DFT results

crystal & symmetry & system & method & result \\
\hline
AgYS2 & R-3m & on the lattice of KYS2 & DFT-PBE & mean nearest-neighbour distance 2.897 Å; mean distance d$_{avg}$ of the 6 nearest atoms from the Ag site 3.149 Å \\
CaCoNiAs2 & I-4m2 & -2% biaxial strain in the (110) plane & DFT-PBEsol & average DOS within approximately ±0.2 eV of the Fermi level 0.735 states/eV per atom; degree of spin polarisation around E$_{F}$ -24.39 %; max. atomic spin moment m$_{s}$ 0.536 μ_B; E(ε) − E(0) 3.747 meV atom⁻¹; mean in-plane stress (negative in compression) -2.006 GPa \\
WMo$_{5}$N$_{6}$ & C2/m & uniaxially strained by +2% along [001] & DFT-PBEsol & longest center-to-vertex distance in the W coordination polyhedron 2.165 Å; average transverse strain -0.522 % \\
Pd$_{3}$Ag$_{2}$CuSn$_{2}$ & Pmm2 & - & MACE-MPA-0 (machine-learned potential) & volume per atom 17 Å^3/atom \\